First-principles data

At the rev-vdW-DF2 level, FrCsKLaI6 in F-43m, cubic (remark: doubtful: the cell and its end members may not have kept one structure) shows an energy of mixing from Fr2KLaI6 and Cs2KLaI6 in the Fm-3m structure of 0.033 meV/atom.